First-principles data

Calculations on Ga3AuSc2 in P3m1, trigonal with OFR2 yield a ΔEf of -0.71 eV atom⁻¹.
Calculations on Ti6N in Cmmm, orthorhombic with MACE-MPA-0 (machine-learned potential) yield a ΔEf of -0.53 eV atom⁻¹.
Calculations on CdNaRbSe2 in I-4m2, tetragonal with GGA-PBEsol yield a ΔEf of -0.91 eV atom⁻¹.
Calculations on GaSr2Ba in P4mm, tetragonal with MS2 (remark: doubtful: it includes the strain energy of another functional's geometry) yield a ΔEf of -0.18 eV atom⁻¹.
With WC, we obtain for MgZnGa6 in P4/mmm (remark: doubtful: it includes the strain energy of another functional's geometry) a ΔEf of -0.02 eV atom⁻¹.
With HSE06, we obtain for RhAuTe2 in R-3m, rhombohedral (remark: doubtful: it includes the strain energy of another functional's geometry) a ΔEf of -0.43 eV atom⁻¹.
With r²SCAN, we obtain for RhPdZnGa in P4mm a ΔEf of -0.64 eV atom⁻¹.
Calculations on Ga3Al2P2Sb3 in R3m with SCAN+rVV10 yield a ΔEf of -0.29 eV atom⁻¹.
With RPA@r2SCAN, we obtain for ordered Sc0.5Al0.5BN2 in Pm, monoclinic a ΔEf of -1.06 eV atom⁻¹.
Calculations on B2NAs in Pmn21, orthorhombic with MACE-MPA-0 (machine-learned potential) (remark: doubtful: it relaxed to a cell whose proportions differ from the given one's by over 8%) yield a ΔEf of 0.01 eV atom⁻¹.
With HSE06, we obtain for Zn2Pt in I4/mmm, tetragonal (remark: doubtful: it includes the strain energy of another functional's geometry) a ΔEf of -0.43 eV atom⁻¹.
Calculations on delafossite AlAgO2 in R-3m, rhombohedral with RPA@r2SCAN yield a ΔEf of -2.21 eV atom⁻¹.
With rev-vdW-DF2, we obtain for AuYOSe in Cmme, orthorhombic (remark: doubtful: it includes the strain energy of another functional's geometry) a ΔEf of -2.02 eV atom⁻¹.
With LDA, we obtain for A15 PdTi3 a ΔEf of -0.40 eV atom⁻¹.
Calculations on GePb2SiC3Sn in P1 with HSE06 yield a ΔEf of 0.89 eV atom⁻¹.
Calculations on Ga2Ba2O5 in Imma, orthorhombic with vdW-DF2 (remark: doubtful: it includes the strain energy of another functional's geometry) yield a ΔEf of -2.41 eV atom⁻¹.